First-principles data

In2SeS, 2D form, in-plane εxx = εyy = +2.4%; PET-MAD-S 1.6 (machine-learned potential) (remark: without LO-TO splitting); top zone-centre optical mode 262 cm-1
Hf2GeNbO8 in Pmm2, #25; PBEsol; crystal density 8.474 g/cm³; mean nearest-neighbour (NN) spacing 1.995 Å; unit-cell edge length a 3.490 Å; unit-cell parameter b 3.528 Å; c-axis lattice parameter 10.35 Å; Ge-site bond length averaged over the 4 nearest neighbours 1.995 Å
MoWN2 in P-6m2, #187, biaxially strained by +1% in the (0001) plane; PBE; lowest zone-center optical phonon frequency (negative if imaginary) 102.3 cm-1
AgSr2CBr in P4/mmm; PBE; average volume per atom 26 Å3/atom
NbTaK2O6 in R3m, #160, biaxially strained by -0.75% in the (0001) plane; rev-vdW-DF2; computed lowest direct bandgap 1.899 eV
CdHgSeTe in Pmm2, #25; PET-OMat-S (machine-learned potential); lowest zone-center optical phonon frequency (negative if imaginary) 22.99 cm-1
Ni2Co4Ru in Cm, #8, biaxially strained by -0.8% in the (010) plane; PET-OMat-S (machine-learned potential); average volume per atom 11 Å3/atom
Cu2AgPt in P2/m, #10, biaxially strained by +2% in the (001) plane; LAK; computed bandgap energy 0.0 eV
RuPdNi2Ge4 in Pm; SevenNet-0 (machine-learned potential); lowest zone-center optical phonon frequency (negative if imaginary) 58.25 cm-1
NiPdIr2Si4 in Pm, #6; PBE; unit-cell edge length a 5.372 Å; unit-cell parameter b 3.498 Å; c-axis lattice parameter 6.069 Å; crystal density 9.639 g/cm³; mean nearest-neighbour (NN) spacing 2.392 Å; lattice angle β of the conventional cell 90.43 deg
GaIn2NAs2 in P3m1, #156; PBEsol; formation enthalpy 0.0 eV/atom
InYGeSiO7 in P1, #1, biaxially strained by +1% in the (001) plane; PET-OMat-S+D3(BJ) (machine-learned potential); average volume per atom 13 Å3/atom
SbTaO4 in Cmmm, #65; PBE; lowest zone-center optical phonon frequency (negative if imaginary) -187.2 cm-1
Co2PdSi3 in P4mm, #99; LDA (remark: doubtful); density of states within about 0.4 eV of the Fermi energy 0.626 states/eV per atom; spin polarisation in the vicinity of the Fermi level -3.14 %
Hf4Se3S5 in Cm, Cm order with 58% unlike pairs; PBEsol+D3(BJ); formation enthalpy -1.6 eV/atom
RuPtInSb in Cm; SevenNet-l3i5 (machine-learned potential); arithmetic mean of the Voigt and Reuss shear moduli 25.25 GPa; modulus of elasticity (Hill average) 71.09 GPa; Voigt-Reuss-Hill Poisson ratio ν_VRH 0.408; polycrystalline longitudinal sound velocity 3.792 km s⁻¹; aggregate shear-wave velocity VS 1.498 km s⁻¹; θD from the mean sound velocity 187.3 K
zinc metastannate in R32, #155, P = 15 GPa; rigid-ion Morse (force field); average volume per atom 10 Å3/atom
Al2Co in Cmmm, #65; LDA; bulk modulus B0 158 GPa
zinc-blende AlP in F-43m, -1% biaxial strain in the (001) plane; PET-OMat-S (machine-learned potential); strain energy per atom 1.739 meV/atom; average in-plane stress (σxx + σyy)/2 (tensile > 0) -1.325 GPa
Cd2SeTe in R3m, #160, biaxially strained by -1% in the (0001) plane; PBE (remark: without LO-TO splitting); top zone-centre optical mode 164 cm-1
ZnMg2O3 in I4/mmm, #139, uniaxial strain ∥ [100]: +1.6%; LDA; strain energy per atom 2.135 meV/atom; σ_uniaxial (tensile > 0) 4.591 GPa
Sn3GeSi8 in Cm, #8, uniaxial strain ∥ [010]: +2%; PBEsol; strain energy per atom 3.572 meV/atom; σ_uniaxial (tensile > 0) 2.365 GPa
SbGaAs2 in P-4m2, #115; PW91; density of states within about 0.2 eV of the Fermi energy 0.468 states/eV per atom; average band velocity magnitude at EF 4.841 10⁵ m/s
silver in Fm-3m, #225; LDA; single-crystal elastic constant C44 60.39 GPa [experiment: C44 46.1 GPa (A1, single crystal, 298 K, adiabatic)]